First-principles data

| compound | space group | functional | remark | lowest zone-centre optic mode frequency (negative when imaginary) [cm-1] |
|---|---|---|---|---|
| ScVB4 | P6/mmm | PET-OMAD-S (machine-learned potential) | - | 275.6 |
| SrCo2PAs | I4mm | MACE-MPA-0 (machine-learned potential) | - | 101.3 |
| MgNi2P2 | I4/mmm | GGA-PBEsol | - | 131.6 |
| Ti5MnRh4 | P4/mmm | GGA-PBEsol | - | 46.28 |
| ZrMnPt2 | I-4m2 | PET-OMat-S (machine-learned potential) | - | 103.0 |
| Ti4Ni2P3 | Amm2 | GGA-PBEsol | - | 170.2 |
| WNi2Cu | P4/mmm | SevenNet-l3i5 (machine-learned potential) | - | 99.83 |
| Mg2AgInSe4 | Cm | PET-OMAD-S (machine-learned potential) | - | 23.53 |
| MoCoNi2Si5 | Imm2 | GGA-PBEsol | - | 117.5 |
| FeCo4Al5 | P4/mmm | EAM (force field) | - | 78.59 |
| FeCoGa | I4mm | r²SCAN | doubtful | 191.6 |
| CoAl3 | P6_3/mmc | PET-OMat-S (machine-learned potential) | - | 115.3 |
| Co2Pt6Ni | Fmmm | EAM (force field) | - | 84.76 |
| Zr2SSe3 | Pmn2_1 | PET-MAD-S 1.6+D3(BJ) (machine-learned potential) | - | 18.63 |
| Mn2ZnGa | Fm-3m | PET-OMat-S (machine-learned potential) | - | 182.8 |
| Co2Ag3Cu | P3m1 | SevenNet-0 (machine-learned potential) | - | 34.48 |
| Cr4AlTe8 | F-43m | GGA-PBEsol | - | 56.21 |
| TiIrP | P-62m | PET-OMat-S (machine-learned potential) | - | 57.50 |
| Ca3Pt4Si2 | C2/m | GGA-PBEsol | - | 52.26 |
| InGa3N2Sb2 | Cm | MACE-MPA-0 (machine-learned potential) | - | 42.42 |
| Cd4HgS4Se | Cm | GGA-PBEsol | - | 27.26 |
| Zr2Ni3CuGa2 | P3m1 | SevenNet-0 (machine-learned potential) | - | 78.62 |
| Ca2CdO3 | Immm | SevenNet-l3i5+D3(BJ) (machine-learned potential) | - | 116.5 |
| ZrAgAl | I4mm | PET-OMAD-S (machine-learned potential) | - | 116.3 |
| Li2BaSrSb2 | P-3m1 | GGA-PBEsol | - | 65.51 |
| NaAgF2 | C2/m | SevenNet-l3i5 (machine-learned potential) | - | 83.26 |
| Ru2Co5 | R-3m | GGA-PBEsol | - | 69.94 |
| YLuS3 | Cmcm | PET-MAD-S 1.6 (machine-learned potential) | - | 54.75 |
| LaRh4In6 | I-42m | PET-MAD-S 1.6 (machine-learned potential) | - | 38.86 |
| HgZn4S2Te3 | Cm | Stillinger-Weber (force field) | - | 53.91 |
| Ba2Au6AgZn | C2/m | GGA-PBEsol | - | 24.78 |
| HfZrMoZn | P4mm | MACE-MPA-0 (machine-learned potential) | - | 76.92 |